Simulation summary

1. tantalum-doped In₂O₃ (Ia-3) containing 4.8×10²⁰ cm⁻³ of substitutional Ta_In (1.56% of that sublattice), ordered array of neutral impurities, 6 nearest-neighbor O, pure host's r2SCAN lattice, local symmetry 2, spin-orbit coupling neglected: r2SCAN meta-GGA (remark: the same calculation in HSE06 missed its lab check; another form is close in energy, and other methods may prefer it) rise of the absorption edge (undoped host with as many electrons in rigid bands) 1.221 eV, optical effective mass (undoped host with as many electrons in rigid bands) 0.389 m_e, unscreened plasma energy (undoped host with as many electrons in rigid bands) 1.84 eV
2. the reaction Zn(C2H5)2* → Zn(C2H5)* + C2H5* on Mo(110) precovered with 5.3 Br per nm², 1.12 nm² cell: harmonic transition-state theory on RPBE//rev-vdW-DF2 (remark: the layer rearranges into a higher form than its reference, and a lower one may exist; may be too fast, as any rise to the separated fragments isn't counted; the reactant is unbound in this method, so this means little) log10 of the forward rate constant in s⁻¹ (200 °C) 13.0, log10 of the forward rate constant in s⁻¹ (300 °C) 13.1, log10 of the forward rate constant in s⁻¹ (400 °C) 13.1
3. (101)-oriented α-cristobalite SiO₂ with a single-silanol surface concentration of 4.9 × 10¹⁴ cm⁻², Zr atom (in C12H29O4Zr; bonded to 4 O, and to 2 O of the surface) of reacted Zr(OiPr)4 (turned into C12H29O4Zr (with H from the slab, on O)), 0.61 nm⁻² coverage: r2SCAN+rVV10 (remark: other products may be lower) shortest bond length Zr-O 1.94 Å, longest bond length Zr-O 2.34 Å, shortest bond length Zr-O (to the surface) 2.11 Å, longest bond length Zr-O (to the surface) 2.54 Å, height above the adsorbate-free surface's top heavy atom 1.5 Å
4. SiH₂CH₃_ad on the Si termination of tetragonal MoSi₂(112) already bearing Mo adatoms at an areal density of 19.4 nm⁻², in-plane cell area 1.24 nm²: optB88-vdW//rev-vdW-DF2 (remark: the same calculation in rev-vdW-DF2 missed its lab check on clean surfaces; the surface itself rearranges; the layer rearranges into a lower form than its reference; an adsorbed state may be short-lived) formation energy (against CH4(g), SiH4(g) and H2(g)) -2.53 eV, change in adsorption energy from the clean surface (positive if weaker) -1.87 eV
5. a regular Ge-O bond near the interface of HfO2 on Ge(001), 0.0 Å into the Ge from interface 1, the upper (001) face of Ge against HfO2, total charge 0, reaction: Ge-O + H2 → Ge-H + H-O: r2SCAN meta-GGA (remark: one path at one site in one model; the bonds that change differ from those named; an end point may not be fully relaxed; not checked against measurements) energy of the initial state relative to the neutral site alone and H2 in the gas 0.15 eV, energy of the transition state relative to the neutral site alone and H2 in the gas 1.91 eV, energy of the final state relative to the neutral site alone and H2 in the gas 0.32 eV
6. cubic diamond (C), substitutional W impurity, net charge -1, 1 unpaired e⁻, 1E20 defects/cc, free-carrier scattering omitted: r2SCAN + T-matrix and Boltzmann transport (remark: this method missed its lab check on dopants that give free carriers; leaves out scattering by the defect's spin or reorientation; rough, as its electronic state depends on the k-points; the force constants are rough) mean phonon-defect scattering rate (4 THz) 990 ns⁻¹, mean phonon-defect scattering rate (6 THz) 110 ns⁻¹, mean phonon-defect scattering rate (8 THz) 49 ns⁻¹, mean phonon-defect scattering rate (12 THz) 87 ns⁻¹, mean phonon-defect scattering rate (16 THz) 190 ns⁻¹, mean phonon-defect scattering rate (24 THz) 130 ns⁻¹
7. SiO₂ on (001) silicon (model 3), Si atom (bonded to 4 Si at 2.31 to 2.36 Å; 2.4 Å from the defect's centre; 4.8 Å into the Si from the interface) at a Si vacancy (charge +1; spin moment 1 μB; 3.4 Å into the Si from the interface) in a stack: HSE06 ΔSCF (remark: atoms' shifts narrowly missed their lab check; one small model of the interface; the mean of any spin-split line; atoms move off their sites; the defect has rebonded away from its first site; the frozen core made Si's shifts 12% too large in test molecules) core-level Si 2p binding-energy shift (relative to the same atom without the defect) 0.24 eV
8. 2H-WSe2 (P63/mmc) with Ru on 4.17% of the W sites (6.7×10²⁰ cm⁻³), bulk layered crystal, periodic array of neutral dopants, at the undoped r2SCAN+rVV10 lattice, site symmetry mm2, no spin-orbit coupling: LAK on r2SCAN+rVV10 geometries (remark: not checked against measurements; another form is close in energy, and other methods may prefer it; other states lie between the host-like edges) theoretical change in the band gap on doping (between the host-like band edges) 0.047 eV
9. reaction SiICH₃* → SiCH₃* + I* on Si-terminated ZrSi₂(021) (axes c < a < b): harmonic transition-state theory on r2SCAN+rVV10//rev-vdW-DF2 (remark: the same calculation in rev-vdW-DF2 missed its lab check on barriers) log10 of the forward rate constant in s⁻¹ (200 °C) 11.0, log10 of the forward rate constant in s⁻¹ (300 °C) 11.3, log10 of the forward rate constant in s⁻¹ (400 °C) 11.5, log10 of the backward rate constant in s⁻¹ (300 °C, per site at unit coverages) 2.4
10. BN [F-43m], interstitial Mn, in the lowest form on its migration path: HSE06 hybrid DFT (remark: a rival form or path lies close; not checked against measurements) lowest principal value of the elastic dipole (positive if it expands the crystal) (charge +2, Fermi level at the valence band top) 22.7 eV, middle principal value of the elastic dipole (positive if it expands the crystal) (charge +2, Fermi level at the valence band top) 32.7 eV, highest principal value of the elastic dipole (positive if it expands the crystal) (charge +2, Fermi level at the valence band top) 58.2 eV
11. amorphous In-Ga-Zn oxide (In:Ga:Zn = 1:3:2), Zn atom (bonded to 4 O at 1.94 to 2.03 Å), defect-free, quenched sample 8: r2SCAN meta-GGA (remark: such values missed their lab check; a learned potential made the glass) quadrupole coupling C_Q of ⁶⁷Zn -9.2 MHz, field-gradient asymmetry η 0.77
12. MgZnSe2 [P-4m2], interstitial F, an ordered alloy, with the pure elements as reservoirs: r2SCAN+rVV10 with HSE06 band edges (remark: a lower state may be missing; not checked against measurements) formation energy with Fermi level in mid gap -3.19 eV, most stable charge with Fermi level in mid gap -1 e